Computed values

PbBiAsO$_5$ (P-1)
functional: r²SCAN
m$_e$*: 0.63 m₀

Cs$_2$PbCl$_2$At$_2$ (I4/mmm)
functional: r²SCAN
m$_e$*: 0.34 m₀

Li$_2$MgSiS$_2$Te$_2$ (C2)
functional: HSE06
m$_e$*: 0.50 m₀

Ba2TlSbO6 (R-3)
functional: mTASK
m$_e$*: 0.33 m₀

NiPtO$_4$ (P-3m1), ε_[0001] = -2%, uniaxial
functional: optB88-vdW
remark: doubtful: the gap is so narrow that the bands may be inverted
m$_e$*: 1.21 m₀

hemusite (Cu$_6$SnMoS$_8$)
functional: r²SCAN
m$_e$*: 0.22 m₀

CClN (Pmmn)
functional: r²SCAN
remark: doubtful
m$_e$*: 1.00 m₀

C$_4$H$_{10}$N$_2$S$_4$ (P2$_1$/c), [010], [001] shear strain component = +4.5%
functional: r2SCAN+D3(BJ)
m$_e$*: 1.32 m₀

InN (R3m)
functional: mBJ
m$_e$*: 0.08 m₀
lab value: InN (wurtzite, P63mc): electron mass 0.07 m_e

Pb$_3$Sn$_2$S$_2$Te$_3$ (R3m)
functional: r²SCAN
m$_e$*: 0.16 m₀

ordered LaAl$_{0.5}$In$_{0.5}$O$_3$ (R-3)
functional: vdW-DF-cx
m$_e$*: 0.64 m₀

silicon carbide (P3m1), +2% axial strain along [1-100] at fixed cross-section
functional: EV93
m$_e$*: 0.36 m₀
lab value: unstrained SiC (alpha, wurtzite, P63mc): electron mass 0.6 m_e (300 K)

ordered BeSn$_{0.5}$Ge$_{0.5}$P$_{0.5}$As$_{1.5}$ (P1), pressurized to 1 GPa
functional: HSE06
m$_e$*: 0.32 m₀

HfSnO$_4$ (P-3m1)
functional: r²SCAN
m$_e$*: 0.46 m₀

AlBiO$_3$ (C2/m), same cell size and shape as ScBiO$_3$
functional: r²SCAN
m$_e$*: 0.78 m₀

C$_{18}$H$_{12}$N$_4$ (P-1), pressurized to 0.5 GPa
functional: rVV10
m$_e$*: 1.12 m₀

SrPb$_2$Te$_3$ (P-3m1)
functional: MS2
m$_e$*: 0.19 m₀

2H beta-CuCNS, [0001], [11-20] shear strain component = +2.25%
functional: HSE06
m$_e$*: 0.79 m₀

Cs$_3$TaO$_4$ (Imm2)
functional: LAK
m$_e$*: 0.52 m₀

Li$_2$ThBi$_2$ (P-3m1)
functional: r2SCAN+rVV10
m$_e$*: 0.42 m₀

Li$_4$LuSc$_3$Te$_8$ (C2/m)
functional: r²SCAN
m$_e$*: 0.42 m₀

BaSr$_2$Lu$_2$O$_6$ (I4/mmm), same cell size and shape as BaSr$_2$Sc$_2$O$_6$
functional: HSE06
m$_e$*: 1.01 m₀

Sr$_3$ZrTi$_2$O$_9$ (P-3m1)
functional: AM05
m$_e$*: 0.56 m₀

MgHgZnS$_3$ (P3m1)
functional: GGA-PBEsol
m$_e$*: 0.12 m₀